Computed values

r²SCAN gives a neutral In vacancy (site 1 of 4) in ZnIn5Te8 in No. 5 (28-atom host supercell, chemical potentials taken from the elemental phases) an E_f of 0.54 eV.

As measured, Ni3Se2 (R32) has a formation enthalpy of -179.5 kJ/mol, or -0.3721 eV/atom (298.15 K, direct reaction calorimetry). LDA predicts that heazlewoodite-type trinickel diselenide (remark: doubtful: it includes the strain energy of another functional's geometry) has an E_f of -0.32 eV per atom.